1. Co4HfNbSi4 [Cmmm]: r2SCAN mass density 8.026 g/cm3, mean nearest-neighbour distance 2.332 angstrom, unit-cell parameter a 5.162 angstrom, unit-cell edge length b 9.618 angstrom, unit-cell edge length c 5.163 angstrom, average nearest-neighbor distance around Hf (CN = 16) 2.926 angstrom
2. In2ZrN2 [R-3m]: r2SCAN+D3(BJ) mass density 6.642 g/cm3, mean nearest-neighbour distance 2.356 angstrom, unit-cell parameter a 3.274 angstrom, unit-cell edge length c 28.20 angstrom, mean distance between the indium site and the 3 closest atoms 2.549 angstrom